First-principles data

InAs (space group P-6m2) by AM05 => formation energy from the elements 0.25 eV/atom [measured: InAs (F-43m): formation enthalpy = -58.601 kJ/mol (298 K)]
thortveitite-type In2Ge2O7 (space group C2/m), +4.5% [001]/[010] shear strain by r2SCAN-L => electron band mass 0.25 m₀
VS2H (space group R3m), uniaxial [1-100] strain of +3% by B1WC => calculated lowest direct band-gap energy E_dir 2.989 eV
Ba2MnP2O8 (space group C2/m), +1.6% biaxial strain in the (001) plane by HSE06 hybrid DFT (remark: doubtful) => harmonic average of the effective mass of holes over crystal directions 1.716 m₀
Cs2WOBr5 (space group I4mm) by r2SCAN meta-GGA (remark: doubtful: a missing or small moment may come from starting with too little spin, or none) => calculated Eg 0.00 eV
Hf4S (space group Pm-3m) by GGA-PBEsol => DOS near EF (about ±0.2 eV) 0.713 states/eV per atom, arithmetic mean of the Voigt and Reuss shear moduli 75.93 GPa, polycrystalline Young's modulus (Hill) 192.1 GPa, single-crystal elastic constant C11 298.0 GPa, single-crystal elastic constant C12 55.63 GPa, single-crystal elastic constant C44 55.00 GPa
CdZn7Te8 (space group R3m) by Stillinger-Weber (force field) => single-crystal elastic constant C44 17.78 GPa, ν_VRH 0.323, polycrystalline longitudinal elastic wave velocity vl 3.688 km/s, transverse sound velocity vt of the polycrystalline aggregate 1.885 km/s, θD from the mean sound velocity 204.5 K
Rh3Ag2In (space group P4/mmm) by GGA-PBEsol (remark: without LO-TO splitting) => highest phonon wavenumber at q = 0 (without LO–TO splitting) 211 1/cm